Calculated properties

Within DFT (LDA), KCuVN2 [P-4m2] is found to have a magnetic moment per atom of 0.10 Bohr magnetons per atom.
SnMn6GeC2 [P4/mmm] (biaxially strained by -3% in the (001) plane) was studied in DFT-PBE, where its N(E) within ~0.2 eV of EF equals 0.678 states/eV per atom, its spin polarization near the Fermi level equals -38.03 % and its largest on-site spin moment equals 1.087 Bohr magnetons.
Al2Ta3C3Si2 [R3m] was studied in PET-OMAD-S (machine-learned potential), where its stiffness matrix element C44 equals 85.98 GPa, its Poisson's ratio νH in the Hill approximation equals 0.271, its longitudinal wave velocity of the polycrystalline aggregate equals 5.830 km s⁻¹, its polycrystalline transverse sound velocity equals 3.269 km s⁻¹ and its Debye characteristic temperature from elastic data equals 464.2 K.
SnMoTe4 [P3m1] was studied in LAK (remark: doubtful: it includes the strain energy of another functional's geometry), where its ΔHf equals 0.15 eV per atom.
MoWS2Se2 [P-6m2] (biaxially strained by -1.5% in the (0001) plane) was studied in PBE+D3(BJ), where its softest optical mode frequency at q = 0 (negative if unstable) equals 31.24 cm^-1, its ε∞ (isotropic average) equals 13.05 and its directionally averaged long-wavelength refractive index equals 3.613.
Within rigid-ion Morse (force field), Ti2CaBaO6 [P4mm] (remark: doubtful: it relaxed to a cell whose proportions differ from the given one's by over 8%) is found to have a bulk modulus B0 of 169 GPa.
An atomically thin sheet of VCl3 (vanadium(III) chloride) (biaxial strain ε∥ = +1.2%) was studied in DFT-PBE, where its N(E) within ~0.2 eV of EF equals 0.768 states/eV per atom, its spin polarization near the Fermi level equals 100 %, its largest on-site spin moment equals 1.918 Bohr magnetons, its E_strained − E_unstrained equals 0.171 meV atom⁻¹ and its avg. in-plane σ2D (tension > 0) equals 0.412 N/m.
NiCu [Cmmm] was studied in DFT-PBEsol, where its density of states at the Fermi level equals 0.801 states/eV per atom, its mean Fermi speed equals 3.491 10⁵ m/s and its energy per atom referenced to the CuPt-type structure equals 53.65 meV atom⁻¹.
Within DFT-PBE, GaAlPBi [Pmm2] is found to have a theoretical energy band gap of 0.00 eV.
Within DFT (LDA), PbAg2PAs [P4mm] is found to have a theoretical energy band gap of 0.00 eV.
HfVO4 [Cmmm] (-0.5% uniaxial strain along [001]) was studied in DFT-PBE, where its distance from hafnium to the furthest atom in its first coordination sphere equals 2.100 Å and its average Poisson strain equals 0.187 %.
Within DFT-PBE, Ti2ZrSr3O9 [P4/mmm] (biaxially strained by -1.5% in the (001) plane) is found to have an atomic volume of 12.8 Å³/atom.
ReV3S6Se2 [P3m1] (cell parameters taken from Mo3ReS6Se2) was studied in PBE+D3(BJ), where its theoretical energy band gap equals 0.00 eV.
Ga2AlAs3 [I-4m2] was studied in GFN1-xTB (tight binding), where its Voigt–Reuss–Hill shear modulus equals 28.71 GPa, its modulus of elasticity (Hill average) equals 74.13 GPa, its stiffness matrix element C11 equals 102.4 GPa, its stiffness matrix element C12 equals 28.89 GPa, its stiffness matrix element C13 equals 46.43 GPa and its stiffness matrix element C33 equals 84.12 GPa.
Within MACE-MPA-0 (machine-learned potential), Al5Co3 [Im-3m] (remark: without LO-TO splitting) is found to have a highest optical phonon frequency at Γ of 439 cm^-1.
Within DFT (r2SCAN), LuYOsMg [F-43m] is found to have an atomic volume of 21.2 Å³/atom.
An atomically thin sheet of MoSeTe (biaxial strain ε∥ = +1.2%) was studied in DFT-PBEsol, where its electron band mass equals 0.60 m0.
Fe4RuPd [Cmme] (biaxially strained by +1.2% in the (001) plane) was studied in DFT-PBE, where its atomic volume equals 13.2 Å³/atom.
ScNbC2 [R-3m] (+1% biaxial strain in the (0001) plane) was studied in DFT-PBE, where its N(E) within ~0.2 eV of EF equals 0.159 states/eV per atom and its mean Fermi speed equals 5.268 10⁵ m/s.
Within rigid-ion Morse (force field), SnZrBa2O6 [Fm-3m] (under 8 GPa pressure) is found to have an atomic volume of 13.8 Å³/atom.
Within PET-OMat-S (machine-learned potential), Au5Zn [R32] is found to have a Voigt–Reuss–Hill shear modulus of 17.33 GPa, a modulus of elasticity (Hill average) of 49.68 GPa, a stiffness matrix element C11 of 145.7 GPa, a stiffness matrix element C12 of 122.5 GPa, a stiffness matrix element C13 of 103.4 GPa and a stiffness matrix element C33 of 169.6 GPa.
ordered Ga0.5Al0.5As [P3m1] (biaxially strained by -2.4% in the (0001) plane) was studied in DFT-PBE, where its E_strained − E_unstrained equals 13.82 meV atom⁻¹ and its half-trace of the in-plane stress tensor (compression negative) equals -4.000 GPa.
Al2CuCo [P-6m2] was studied in DFT-PBE, where its theoretical density equals 5.618 g/cm³, its mean nearest-neighbour distance equals 2.492 Å, its a-axis lattice constant equals 2.764 Å, its cell parameter along the c axis equals 7.883 Å and its average distance from the Co site to its 12 nearest neighbors equals 2.606 Å.
Within HSE06@PBE, an atomically thin sheet of ordered Sn0.25Ge0.75Se (biaxial strain ε∥ = +1.6%) (remark: doubtful) is found to have an ionization energy of 4.90 eV.
Within PW91, CsCl-type GaCo is found to have a ΔHf of -0.27 eV per atom. When it is measured, the formation enthalpy is -71 kJ/mol (B2).
ZnBe3O4 [Amm2] (+1.5% strain applied along the [010] axis) was studied in DFT-PBE, where its electron band mass equals 0.46 m0.
CdS [P63mc] (+1.5% uniaxial strain along [0001]) was studied in DFT-PBEsol, where its average Poisson strain equals -0.470 %.
Cs2Pb2Cl3Br3 [P-4m2] was studied in DFT-PBE, where its a-axis lattice constant equals 5.871 Å, its cell parameter along the c axis equals 11.76 Å, its theoretical density equals 4.206 g/cm³ and its mean nearest-neighbour distance equals 3.153 Å.
Within DFT-PBE, corundum V2O3 [R-3c] (at 2 GPa) (remark: doubtful) is found to have a N(E) within ~0.2 eV of EF of 0.248 states/eV per atom and a spin polarization near the Fermi level of 30.54 %.
Si2GeO6 [C2] (+0.75% strain applied along the [100] axis) was studied in DFT-PBE, where its electron band mass equals 0.54 m0.
Within DFT-PBEsol, ordered Ga0.5Al0.5P [P-4m2] (+0.75% strain applied along the [001] axis) is found to have an E_strained − E_unstrained of 0.306 meV atom⁻¹ and an axial stress under uniaxial loading (tensile positive) of 0.692 GPa.
Al2Ga3InN6 [Cm] (biaxially strained by +2% in the (001) plane) was studied in DFT (r2SCAN) (remark: doubtful), where its directionally averaged hole effective mass (harmonic mean) equals 0.643 m0.